DFT results

Task: estimate the r2SCAN result for BaRhCu (P-6m2, #187).
Answer: Ba 5d partial density of states at the Fermi level per eV per Ba atom 0.083, Rh 4d partial density of states at the Fermi level per eV per Rh atom 0.43 and Cu 3d partial density of states at the Fermi level per eV per Cu atom 0.14

Task: estimate the r2SCAN+rVV10 result for Cs4Ga2Se5 (P-1, #2).
Answer: elastic constant C44 12.3 GPa, elastic constant C55 7.6 GPa, elastic constant C66 11.3 GPa, elastic constant C14 -0.6 GPa, elastic constant C15 -2.7 GPa and elastic constant C16 -1.8 GPa

Q: What does r2SCAN give for K2NaRhF6 (Fm-3m, #225)?
A: The bulk modulus K is 52 GPa.

Q: What does r2SCAN give for Cu3SnSeS3 (Cm, #8)?
A: The colour parameter L* is 54, the a* is 2, the colour coordinate b* is 1 and the C* is 2.

Q: What does r2SCAN+rVV10 give for C36H16F10O2 (P-1, #2)?
A: The average Bader charge of C is 0.22 e, the average Bader charge of H is 0.08 e, the average Bader charge of O is -1.15 e and the average Bader charge of F is -0.68 e.

Task: estimate the r2SCAN result for NaCaPt2P2 (Pmc21, #26).
Answer: cell volume per atom 19.6 Å³/atom

Q: What does r2SCAN+rVV10 give for C17H13BrO2Se (P-1, #2)?
A: The energy above hull (E_hull) is 270 meV/atom, the cohesive energy per atom is 5.06 eV/atom and the ρ is 1.93 g/cm^3.

Task: estimate the HSE06 result for rubidium lead trichloride (R-3, #148).
Answer: computed minimum direct band gap 4.73 eV, computed band gap with SOC 4.06 eV and computed lowest direct energy gap with spin–orbit effects 4.19 eV

Q: What does r2SCAN give for cesium magnesium hexacyanoferrate(II) (Fm-3m, #225)?
A: The cesium electric field gradient (V_zz) is 0.00 ×10²¹ V/m², the magnesium electric field gradient (V_zz) is 0.00 ×10²¹ V/m², the iron electric field gradient (V_zz) is 0.00 ×10²¹ V/m², the carbon electric field gradient (V_zz) is -6.28 ×10²¹ V/m², the electric field gradient asymmetry η at the carbon nucleus is 0.00 and the nitrogen electric field gradient (V_zz) is -6.12 ×10²¹ V/m².

Q: What does r2SCAN+rVV10 shifted to the HSE06 gap give for Na3La2UTe6 (C2/m)?
A: The index of refraction at 589 nm for light polarized 52° from the c-axis is 2.53, the index of refraction at 589 nm along a principal axis tilted 34° from a is 2.57 and the n(589 nm) at 23° from the b axis is 2.68.

Q: What does r2SCAN+rVV10 give for InHf4S8 (R-3m, #166)?
A: The cell volume per atom is 25.4 Å³/atom.

Task: estimate the r2SCAN result for YPd4Sn6 (I-42m, #121).
Answer: cell volume per atom 22.6 Å³/atom